K2Au (space group I4/mcm), (211) surface
functional: DFT (PBE)
workfunction: 2.3 eV